First-principles data

r²SCAN run on MgZrAu2 (P4/mmm) finished: J_s = 0.11 T, spin polarization P at the Fermi energy = 23 %
r²SCAN run on tetragonal TiMnAl₂ (P4/mmm) finished: J_s = 0.56 T, spin polarization P at the Fermi energy = -28 %
r²SCAN run on NbPd2Cu (I4/mmm) finished: J_s = 0.032 T, spin polarization P at the Fermi energy = 23 %
r²SCAN run on orthorhombic Y₃Pt (Pnma) finished: J_s = 0.059 T, spin polarization P at the Fermi energy = 15 %
r²SCAN run on Ti5Co3 (P63/mcm) finished: J_s = 0.085 T, spin polarization P at the Fermi energy = 8 %
r2SCAN+U+rVV10 run on trigonal NpTiI₆ (P-31m) finished: J_s = 0.11 T
r2SCAN+U+rVV10 run on triclinic BaAgCu₂Cl₆ (P-1) finished: J_s = 0.044 T, spin polarization P at the Fermi energy = -99 %
r2SCAN+U run on rhombohedral MnSc₆O₁₂ (R-3) finished: J_s = 0.11 T